Computed values

Formula	Case	Method	Remark	Result
single substitutional F impurity in the surface plane of Ir(111)	F relaxes off the site	r²SCAN+rVV10 on rescaled rev-vdW-DF2 geometries	the same calculation in rev-vdW-DF2 missed its lab check on pure metals	incorporation energy of F in place of Ir (F supplied by gaseous HF minus ½ H2, displaced atom going to crystalline Ir) 1.62 eV; seg. energy (ref. like site at depth 4.4 Å, negative favors this site) -3.01 eV
rutile-phase TiO2 with 1 substitutional Hf on the Ti sublattice per 8-formula-unit supercell	(101) film clamped to the lattice of IrO2, space group P-1, the ideal rutile cell's axes, single domain at 0 K and fixed strain	DFT-LDA	the same calculation in r2SCAN+rVV10 missed its lab check; a very soft mode makes the permittivity uncertain normal to the film; for one orientation of the dopants; undoped rutile TiO2 comes out much too soft	smallest eigenvalue of the static dielectric tensor 103; intermediate principal static dielectric constant 159; max. principal static k-value 427
SrSnO3 in its perovskite form	(111) film at 0% biaxial strain, space group Pnma	r²SCAN+rVV10	not checked against measurements	calculated band gap 2.67 eV
Ir(CH2CHCH2)3* → Ir(CH2CHCH2)2* + CH2CHCH2* on Si-terminated IrSi(011) (lattice parameters b < a < c)	-	rev-vdW-DF2	this method missed its lab check; the barrier may be far too high, as the path may not begin at the reactant's lowest pose; DFT didn't follow the whole path	E_a from the adsorbed reactant 0.79 eV; E_a,app (from the gas-phase reactant) -1.50 eV